* cubic ZnMn₂Se₄ [Fd3̄m]: r²SCAN EFG asymmetry parameter η at the Se site 0.00
* tetragonal CaSnS₂F [P4/nmm]: HSE calculated VBM–CBM gap 0.00 eV